{"formula": "BaIn2Sn8", "sg": "C2/m", "xc": "DFT-r2SCAN", "Bader partial charge averaged over Ba sites [e]": 1.31, "Bader partial charge averaged over In sites [e]": 0.18, "Bader partial charge averaged over Sn sites [e]": -0.21}
{"formula": "Nb2RhIrSn2", "sg": "Pm", "case": "119Sn Mössbauer effect", "xc": "DFT-r2SCAN", "average Mössbauer isomer shift (IS) referenced to CaSnO3 or SnO2 [mm/s]": 1.42}
{"formula": "La2IrAgAu", "sg": "P4/nmm", "xc": "DFT-r2SCAN", "CIELAB lightness": 76, "CIE 1976 a* coordinate": 9, "color parameter b*": 2, "C*": 9}
{"formula": "Ba2Cu2Ga", "sg": "Immm", "xc": "DFT-r2SCAN", "avg. Bader vol. (Ba) [Å^3]": 30.5, "avg. Bader vol. (Cu) [Å^3]": 24.3, "avg. Bader vol. (Ga) [Å^3]": 27.9}
{"formula": "CsRbYb2Bi2", "sg": "P4mm", "xc": "r²SCAN+rVV10 shifted to the HSE06 gap", "refractive index extrapolated to infinite wavelength": 2.65, "high-frequency dielectric constant": 7.02, "refractive index at a wavelength of 589 nm": 2.74, "optical anisotropy Δn in the long-wavelength limit": 0.095, "optical birefringence at 589 nm": 0.061, "photon energy at which the direct absorption coefficient reaches 1 μm⁻¹ [eV]": 1.44}
{"formula": "YPt2Al", "sg": "P6_3/mmc", "xc": "DFT-r2SCAN", "remark": "metallic, and in good metals electrons carry most of the heat", "Wiedemann–Franz estimate of κe at room temperature [W/(m·K)]": 40, "B/G": 2.74, "vl [km s⁻¹]": 4.25, "S-wave velocity VS [km s⁻¹]": 2.11, "Debye sound velocity vD [km s⁻¹]": 2.37, "Debye temperature [K]": 266, "minimum lattice thermal conductivity κ_min [W/(m·K)]": 0.67}
{"formula": "C20H40CuN6O8", "sg": "P-1", "xc": "r²SCAN+rVV10", "hole effective mass along the b axis [m0]": 4.9, "mh* normal to the bc plane [m0]": 25}
{"formula": "Sr2AgIn5", "sg": "Cmcm", "xc": "DFT-r2SCAN", "enthalpy of formation [eV atom⁻¹]": -0.44}